Calculated properties

r2SCAN run on scandium nickel gallium silicide Sc4Ni4GaSi3 [P2/m, monoclinic] finished: volume per atom = 14.2 A^3/atom